DFT results

Within DD-RSH-CAM, MgZnSi2P4 (I-4) is found to have a calculated electronic band gap of 2.00 eV.
Within r²SCAN, Hf substituting for Zr (site 2 of 3) in Zr5N2 (P-1) (1 in 20) is found to have an energy of substitution of 0.01 eV.
MnCdAl4O8 (No. 216) was studied in HSE, where its K0 equals 199 GPa.
the (110) La3CuO6 surface (No. 10) (6.3 Å film) was studied in r²SCAN+D3(BJ)-ATM, where its calculated electronic band gap equals 1.29 eV.
Within DFT-LDA, the (11-20) surface of KTlI2 (R-3m) (12.3 Å film) is found to have a conduction band minimum below the vacuum level of 2.65 eV.
the (101) NbRu3Ge2 surface (No. 123) (5.7 Å film) was studied in HSE, where its density of states within about 0.2 eV of the Fermi energy equals 0.431 states/eV per atom.
Within r²SCAN, a neutral magnesium antisite on the niobium site (Mg_{Nb}) (site 2 of 2) in MgZrNb2O8 (No. 5) (24-atom cell) is found to have a net magnetic moment of the simulation cell (spin only) of 3 μ_B and a max. atomic spin moment ms of 0.763 μ_B.
Within HSE, a phosphorus-on-sulfur substitution (P_{S}) (next to 2 Nb and 1 W) in a sheet of NbWS2Te2 (1 in 12) (remark: doubtful: the cells may differ in a second way, such as a distortion that only some of them made, so their differences needn't come from the stated change) is found to have an energy of substitution of 1.39 eV.
the (10-10) Fe7Co2 surface (No. 164) (6.9 Å film) was studied in GGA-PBEsol (remark: doubtful), where its density of states within about 0.2 eV of the Fermi energy equals 0.806 states/eV per atom and its degree of spin polarisation around EF equals -31.87 %.
Within GGA-PBEsol, RuSnSe (No. 14) is found to have a lowest optical phonon frequency at Γ (imaginary shown as negative) of 66.40 cm⁻¹.
Within HISS, the (110) surface of RbK2P (Fm-3m) (16.8 Å film) is found to have a conduction band minimum below the vacuum level of 1.68 eV.
Within r²SCAN+D3(BJ), the (110) Ag7Al3 surface (No. 25) (4.7 Å film) is found to have a calculated electronic band gap of 0.00 eV.
Ge4Bi3InTe10 (No. 6) was studied in r²SCAN, where its density of states within about 0.4 eV of the Fermi energy equals 0.204 states/eV per atom.
Within r²SCAN, Hf4Ag3PdCu4 (I4mm) is found to have a K0 of 145 GPa.
A zinc-on-silver substitution (Zn_{Ag}) (next to 8 Ag and 4 Sn) in Ag5Sn2 (No. 2) (1 in 20) was studied in GGA-PBEsol, where its density of states within about 0.4 eV of the Fermi energy equals 0.298 states/eV per atom.
Within HSE12s, the (100) surface of CaCu2GeSe4 (I-42m) (9.1 Å film) is found to have a calculated Eg^dir of 1.941 eV.
the (11-20) InGa3PAs3 surface (No. 160) (6.1 Å film) was studied in SOGGA, where its conduction band minimum below the vacuum level equals 4.72 eV.
Within GGA-PBEsol, the (11-20) Ti2Ir3Sn2 surface (No. 160) (11.0 Å film) is found to have an E_vac − EF of 4.39 eV.
Within r²SCAN, ordered PtSe1.8Te0.2 (No. 156) is found to have a density of states within about 0.4 eV of the Fermi energy of 0.252 states/eV per atom.
In4P3As (P-4m2) was studied in r²SCAN, where its unit cell dimension a equals 4.211 Å and its lattice constant c equals 11.91 Å.
Within rVV10, a neutral Pt vacancy (site 1 of 2) in TaPt3Se8 (P-3m1) (36-atom cell, from the pure elements) is found to have an E_f of 3.01 eV.
Within HSE, the (110) Fe5PtPdNi3 surface (No. 99) (5.5 Å film) (remark: doubtful) is found to have a degree of spin polarisation around EF of -6.28 %.
PrMn2Ge2 (I4/mmm) was studied in MS-PBEl (remark: doubtful: it includes the strain energy of another functional's geometry), where its formation energy equals -0.52 eV/atom.
An iron-on-niobium substitution (Fe_{Nb}) in TaNbMo2S8 (No. 25) (1 in 4) was studied in rVV10, where its energy of substitution equals 1.51 eV.
A neutral fluorine vacancy (V_{F}) in Rb2MgCdF6 (No. 225) (30-atom cell, from the pure elements) was studied in SevenNet-0 (machine-learned potential), where its E_f equals 3.95 eV.
Within r²SCAN+D3(BJ)-ATM, the (101) La2Pd2Ge surface (No. 127) (10.6 Å film) is found to have a density of states within about 0.2 eV of the Fermi energy of 0.515 states/eV per atom.
Within GGA-PBEsol, the (100) MgPb4Se5 surface (No. 12) (6.1 Å film) is found to have a conduction band minimum below the vacuum level of 3.56 eV.
Within mBEEF, La2BiSbO8 (No. 82) (remark: doubtful: it includes the strain energy of another functional's geometry) is found to have a formation energy of -2.40 eV/atom.
The (010) surface of Ge3Si (Pmc21) (20.6 Å film, hydrogen-capped) was studied in DFT-LDA, where its conduction band minimum below the vacuum level equals 3.92 eV.
The (001) surface of Ca3InGa (Cmcm) (10.5 Å film) was studied in r²SCAN+D4, where its E_vac − EF equals 3.09 eV.
TiTaMo4 (No. 65) was studied in r²SCAN+SOC (remark: doubtful: it includes the strain energy of another functional's geometry), where its formation energy equals -0.18 eV/atom.
The (010) surface of VW4Si10 (Fmmm) (7.8 Å film) was studied in r²SCAN+SOC (remark: doubtful: it includes the strain energy of another functional's geometry), where its surface energy γ equals 2.55 J/m2.